First-principles data

[DFT (r2SCAN)] (11-20)-oriented BeZn3S2Se2 surface (R3m), 3.8 Å thin film: conduction band minimum below the vacuum level = 2.87 eV
[WC] (11-20)-oriented La2AsSb surface (P63/mmc), 8.8 Å thin film: conduction band minimum below the vacuum level = 2.97 eV
[optB88-vdW] KHgSe, film, in (001) orientation,, thickness ≈ 7 Å, indices referred to the ordered cell, Rb substituted for the outermost K: conduction band minimum below the vacuum level = 1.71 eV
[rev-vdW-DF2] Sb2STe2 (P2/m), sheet, 3 layers: conduction band minimum below the vacuum level = 4.91 eV